Calculated properties

| Compound | Space group | System | Functional | Remark | Result |
|---|---|---|---|---|---|
| the transition state for diffusion of N into the Si-terminated NiSi2(111) surface | - | the most weakly bound atom of an adsorbed layer of 5.9 N atoms/nm² (3 per cell), with the others left on the surface, between its most stable site on the surface and that up to 2.58 Å deep | rev-vdW-DF2 | the layer reconstructs the surface, and other reconstructions may be lower; a whole plane shifted sideways, so it may depend on the slab's size; the saddle leads to a state with a displaced host atom | maximal host-lattice displacement u_max produced jointly by all N atoms in the cell 2.86 Å; total host strain energy E_strain from all N atoms in the cell 4.32 eV |
| amorphous In-Zn-O with In:Zn = 2:1 | - | O atom (bonded to 2 In and 2 Zn; 3.13 Å from the defect) at an O vacancy holding two H (charge 0; as two H on metals; the missing O was bonded to 4 In; nearest metals In at 1.9 Å, In at 2.1 Å, In at 2.4 Å, In at 2.6 Å and In at 3.4 Å) | HSE06 on r2SCAN geometries | such values missed their lab check; a learned potential made the glass | ¹⁷O NMR quadrupolar coupling parameter C_Q 2.38 MHz |
| wurtzite ZnO | P63mc | Pt on Zn's site, charge -1, 1 unpaired electron, Pt relaxed off the site, no free-carrier scattering, 1e20 defects/cm³ | HSE06 (partly with r2SCAN force constants) + T-matrix and Boltzmann transport | the same calculation in r2SCAN missed its lab check on dopants that give free carriers; the defect's scattering is probably a little low; leaves out scattering by the defect's spin or reorientation; the longest shear waves are probably too slow | average rate of phonon scattering by defects at 0.5 THz from bond-stiffness changes alone 0.083 ns⁻¹; average rate of phonon scattering by defects at 1 THz from bond-stiffness changes alone 1.6 ns⁻¹ |
| NiCl2(g) + HN(CH3)2(g) → Ni(N(CH3)2)Cl(g) + HCl(g) | - | - | r2SCAN-D4//ωB97X-D3(BJ) | the same calculation in ωB97M-V missed its lab check on transition metals' reaction enthalpies | reaction enthalpy ΔHr (298 K) 48.6 kJ/mol |
| protolytic ligand substitution of RuCl4(g) with (CH3)2NNH2(g) that produces Ru(CH3N(CH3)NH)Cl3(g) and releases HCl(g) | - | - | transition-state theory with Eckart tunneling on CCSD(T)//ωB97X-D3(BJ) | the same calculation in ωB97M-V missed its lab check on rates; in ωB97M-V at 300 °C it's limited by collisions, so only an upper bound; a ground state's spin is unsure; overstated, as the saddle lies below the reactants; its basis overbinds saddles with such heavy atoms, so the barrier is probably too low | log10 of the high-pressure-limit rate constant (cm³ molecule⁻¹ s⁻¹) at 100 °C -9.5; log10 of the high-pressure-limit rate constant (cm³ molecule⁻¹ s⁻¹) at 200 °C -9.4; log10 of the high-pressure-limit rate constant (cm³ molecule⁻¹ s⁻¹) at 300 °C -9.4; log10 of the high-pressure-limit rate constant (cm³ molecule⁻¹ s⁻¹) at 400 °C -9.5 |
| gas-phase reaction NbF5(PH3) → NbF5 + PH3 | - | - | a collision-limit estimate on PBE0-D3(BJ) | not checked against measurements | log10 of the upper limit to the high-pressure-limit rate constant (s⁻¹) at 200 °C 11.5; log10 of the upper limit to the high-pressure-limit rate constant (s⁻¹) at 300 °C 12.4; log10 of the upper limit to the high-pressure-limit rate constant (s⁻¹) at 400 °C 13.0 |
| amorphous Ga-Zn oxide (Ga:Zn = 5:1) | - | Zn atom (bonded to 4 O; 3.08 Å from the defect) at interstitial H (charge -1; as a hydroxyl; nearest metals Ga at 2.3 Å, Ga at 2.4 Å, Ga at 2.6 Å, Ga at 2.7 Å and Zn at 3.1 Å) | LAK on r2SCAN geometries | such values missed their lab check; a learned potential made the glass; metals trap two of the electrons | nuclear quadrupole coupling constant C_Q of ⁶⁷Zn -19.9 MHz |
| reaction AlCl* + H* → Al* + HCl* on Al/Cu-terminated η2-CuAl(001) (axes b < c < a) | - | - | harmonic transition-state theory on r2SCAN+rVV10//rev-vdW-DF2 | the same calculation in rev-vdW-DF2 missed its lab check on barriers | base-10 logarithm of the per-site forward rate constant in s⁻¹ at 200 °C and unit coverages -6.2; base-10 logarithm of the per-site forward rate constant in s⁻¹ at 300 °C and unit coverages -2.7; base-10 logarithm of the per-site forward rate constant in s⁻¹ at 400 °C and unit coverages -0.4; log10 kb (s⁻¹ per site, unit coverages) at 300 °C 10.7 |